Simulation summary

At the r²SCAN+rVV10 level, HfI4 adsorbed on a full inhibitor layer of 3-hexyne (bound by hexyne → C6H9* + ½ H2; 3.2 per nm²) on Ru (0001), bare (surface cell area 1.57 nm²) shows a nearest-neighbor distance from the molecule's Hf to inhibitor H of 3.06 Å, a z-position of the precursor Hf relative to the top heavy atom of the undisturbed layer of 3.0 Å and a net Bader charge of the adsorbed molecule of 0.02 e.
At the r²SCAN+rVV10 level, HfCl4 adsorbed on a full inhibitor layer of 3-hexyne (bound by hexyne → C6H9* + ½ H2; 3.4 per nm²), less one molecule per cell, on Co (0001), bare (surface cell area 1.47 nm²) shows a nearest-neighbor distance from the molecule's Hf to inhibitor H of 3.27 Å, a z-position of the precursor Hf relative to the top heavy atom of the undisturbed layer of 1.1 Å and a net Bader charge of the adsorbed molecule of -0.04 e.
At the r²SCAN+rVV10 level, tetrakis(tert-butoxo)hafnium adsorbed on a full inhibitor layer of acetylacetone (enol) (bound by Hacac + NH2* → C5H7O2* + NH3; 3.4 per nm²) on a-Si$_{3}$N$_{4}$ slab terminated by NH$_{2}$ (4.3 nm⁻²) and NH (4.3 nm⁻²) (surface cell area 1.16 nm²) (remark: crowded by its periodic images; one patch of a glass that a learned potential made; the slab has a lower form) shows a nearest-neighbor distance from the molecule's Hf to inhibitor H of 3.33 Å, a z-position of the precursor Hf relative to the top heavy atom of the undisturbed layer of 3.1 Å and a net Bader charge of the adsorbed molecule of 0.01 e.
At the r²SCAN+rVV10 level, tetrakis(dimethylamido)hafnium adsorbed on a full inhibitor layer of acetylacetone (enol) (bound by Hacac + OH* → C5H7O2* + H2O; 2.8 per nm²) on Cu$_{2}$O(100) with 5.6 bridging OH/nm² (model of native copper oxide) (surface cell area 1.43 nm²) shows a nearest-neighbor distance from the molecule's Hf to inhibitor H of 3.39 Å, a z-position of the precursor Hf relative to the top heavy atom of the undisturbed layer of 3.2 Å and a net Bader charge of the adsorbed molecule of 0.02 e.
At the r²SCAN+rVV10 level, HfCl4 adsorbed on a full inhibitor layer of (dimethylamino)trimethylsilane (bound by SiMe3(NMe2) → SiC5H14N* + ½ H2; 1.8 per nm²) on bare Pt(111) (1.67 nm² cell) (remark: it binds more strongly between the inhibitors) shows a nearest-neighbor distance from the molecule's Hf to inhibitor H of 2.82 Å, a z-position of the precursor Hf relative to the top heavy atom of the undisturbed layer of 1.0 Å and a net Bader charge of the adsorbed molecule of -0.02 e.
According to r²SCAN+rVV10, (cyclopentadienyl)tris(dimethylamido)hafnium adsorbed on a full inhibitor layer of hexanethiol (bound by HexSH + OH* → C6H13S* + H2O; 4.2 per nm²) on OH-terminated amorphous HfO$_{2}$ (6.7 OH nm⁻²) (surface cell area 1.19 nm²) (remark: one patch of a glass that a learned potential made) has a nearest-neighbor distance from the molecule's Hf to inhibitor H of 3.26 Å, a z-position of the precursor Hf relative to the top heavy atom of the undisturbed layer of 1.8 Å and a net Bader charge of the adsorbed molecule of 0.02 e.
According to r²SCAN+rVV10, tetrakis(dimethylamido)hafnium adsorbed on a full inhibitor layer of ethanol (bound by EtOH + OH* → C2H5O* + H2O; 4.5 per nm²) on hydroxylated monoclinic ZrO2(-111), with 4.5 bridging OH per nm² (1.33 nm² cell) has a nearest-neighbor distance from the molecule's Hf to inhibitor H of 3.12 Å, a z-position of the precursor Hf relative to the top heavy atom of the undisturbed layer of 3.0 Å and a net Bader charge of the adsorbed molecule of 0.01 e.
At the r²SCAN+rVV10 level, HfCl4 adsorbed on a full inhibitor layer of butanethiol (bound by BuSH → C4H9S* + H*; 5.1 per nm²), less one molecule per cell, on bare C54-TiSi2(001) (1.57 nm² cell) (remark: it binds more strongly between the inhibitors; the slab has a lower form) shows a nearest-neighbor distance from the molecule's Hf to inhibitor H of 2.79 Å, a z-position of the precursor Hf relative to the top heavy atom of the undisturbed layer of 1.1 Å and a net Bader charge of the adsorbed molecule of 0.01 e.
According to r²SCAN+rVV10, tetrakis(dimethylamido)hafnium adsorbed on a full inhibitor layer of 3-hexyne (bound by hexyne → C6H9* + ½ H2; 2.7 per nm²) on Cu (111), bare (surface cell area 1.48 nm²) has a nearest-neighbor distance from the molecule's Hf to inhibitor H of 3.12 Å, a z-position of the precursor Hf relative to the top heavy atom of the undisturbed layer of 2.9 Å and a net Bader charge of the adsorbed molecule of 0.02 e.
At the r²SCAN+rVV10 level, tetrakis(dimethylamido)hafnium adsorbed on a full inhibitor layer of pivalic acid (bound by tBuCOOH + OH* → C5H9O2* + H2O; 2.8 per nm²) on amorphous SiO2 with 4.1 OH per nm² (1.45 nm² cell) (remark: one patch of a glass that a learned potential made; the slab has a lower form) shows a nearest-neighbor distance from the molecule's Hf to inhibitor H of 3.15 Å, a z-position of the precursor Hf relative to the top heavy atom of the undisturbed layer of 0.8 Å and a net Bader charge of the adsorbed molecule of 0.03 e.
According to r²SCAN+rVV10, HfCl4 adsorbed on a full inhibitor layer of butanethiol (bound by BuSH → C4H9S* + ½ H2; 5.9 per nm²) on Mo (110), bare (surface cell area 1.54 nm²) has a nearest-neighbor distance from the molecule's Hf to inhibitor H of 2.86 Å, a z-position of the precursor Hf relative to the top heavy atom of the undisturbed layer of 3.4 Å and a net Bader charge of the adsorbed molecule of -0.07 e.
According to r²SCAN+rVV10, (cyclopentadienyl)tris(dimethylamido)hafnium adsorbed on a full inhibitor layer of octylphosphonic acid (bound by OctPO3H2 → PC8H18O3* + ½ H2; 5.4 per nm²), less one molecule per cell, on W (110), bare (surface cell area 1.48 nm²) (remark: the reference layer relaxed to a lower form) has a nearest-neighbor distance from the molecule's Hf to inhibitor H of 3.33 Å, a z-position of the precursor Hf relative to the top heavy atom of the undisturbed layer of 2.9 Å and a net Bader charge of the adsorbed molecule of 0.02 e.
At the r²SCAN+rVV10 level, HfCl4 adsorbed on a full inhibitor layer of acetylacetone (enol) (bound by Hacac → C5H7O2* + ½ H2; 3.4 per nm²) on clean TiN (100) facet (surface cell area 1.78 nm²) shows a nearest-neighbor distance from the molecule's Hf to inhibitor H of 3.22 Å, a z-position of the precursor Hf relative to the top heavy atom of the undisturbed layer of 3.4 Å and a net Bader charge of the adsorbed molecule of -0.10 e.